Computed values

Within r2SCAN, AlGaNAs [No. 9] (on the lattice of GaAlNP) is found to have a mean distance to the nearest neighbour of 2.033 Å and a mean distance from the As site to its 4 nearest neighbours of 2.376 Å.

HfFe4Pd [F-43m] (+2.25% shear strain between [110] and [001]) was studied in r2SCAN, where its mean distance to the nearest neighbour equals 2.561 Å, its shortest distance from Hf to its first shell of neighbours equals 2.836 Å and its longest distance from Hf to its first shell of neighbours equals 3.020 Å.

Within PBEsol, SnHgAu2SSe3 [No. 8] (on the lattice of Ag2HgSnSSe3) (remark: doubtful) is found to have a mean distance to the nearest neighbour of 2.491 Å.

Mo2Zr2CN3 [No. 65] (on the lattice of Zr2Nb2CN3) was studied in r2SCAN, where its mean distance to the nearest neighbour equals 2.173 Å and its mean distance from the Mo site to its 6 nearest neighbours equals 2.274 Å.

Pd5Sn [R32] (on the lattice of Au5Sn) was studied in r2SCAN, where its mean distance to the nearest neighbour equals 2.948 Å and its mean distance from the Pd site to its 12 nearest neighbours equals 2.963 Å.

Within r2SCAN, In3PtLa4 [No. 25] (on the lattice of La4NiIn3) is found to have a mean distance to the nearest neighbour of 2.987 Å and a mean distance from the Pt site to its 9 nearest neighbours of 3.149 Å.

Within r2SCAN, IrZn2 [Fm-3m] is found to have a mean distance to the nearest neighbour of 2.526 Å, a lattice constant a of 5.835 Å and a mean distance from the Zn site to its 4 nearest neighbours of 2.526 Å.

stannite SnZnAg2S4 (+1% biaxial strain in the (110) plane, other dimensions held) was studied in HSE06, where its mean distance to the nearest neighbour equals 2.441 Å, its shortest distance from Ag to its first shell of neighbours equals 2.585 Å and its longest distance from Ag to its first shell of neighbours equals 2.589 Å.

Within PBEsol, Sn2Cd2CaSr [No. 156] (on the lattice of SrCaZn2Sn2) is found to have a mean distance to the nearest neighbour of 2.887 Å and a mean distance from the Cd site to its first shell of neighbours of 2.890 Å.

Li2BiIO6 [Fm-3m] was studied in HSE06 (remark: doubtful: two programs disagree under PBEsol), where its mean distance to the nearest neighbour equals 2.109 Å.

Within r2SCAN, TaGaO4 [No. 12] (on the lattice of InTaO4) is found to have a mean distance to the nearest neighbour of 1.944 Å and a mean distance from the Ga site to its 6 nearest neighbours of 2.116 Å.

Within r2SCAN, Ga2AgLiSe3Te [No. 1] (on the lattice of LiAgAl2Se3Te) is found to have a mean distance to the nearest neighbour of 2.488 Å and a mean distance from the Ga site to its 4 nearest neighbours of 2.469 Å.

Within r2SCAN, rock-salt SrS (+1.6% uniaxial strain along [111], other dimensions held) is found to have a mean distance to the nearest neighbour of 3.039 Å, a shortest distance from S to its first shell of neighbours of 3.039 Å and a longest distance from S to its first shell of neighbours of 3.039 Å.

Within r2SCAN, YCo2Si2 [I4/mmm] (on the lattice of YAu2Si2) is found to have a mean distance to the nearest neighbour of 2.544 Å and a mean distance from the Co site to its 4 nearest neighbours of 2.350 Å.

InAg2NaCl6 [No. 146] (-4.5% biaxial strain in the (0001) plane, other dimensions held) was studied in r2SCAN, where its mean distance to the nearest neighbour equals 2.528 Å, its shortest distance from Cl to its first shell of neighbours equals 2.491 Å and its longest distance from Cl to its first shell of neighbours equals 2.851 Å.

SnSiC [P-3m1] (+3% uniaxial strain along [1-100], other dimensions held) was studied in r2SCAN, where its mean distance to the nearest neighbour equals 2.045 Å, its shortest distance from C to its first shell of neighbours equals 1.558 Å and its longest distance from C to its first shell of neighbours equals 1.558 Å.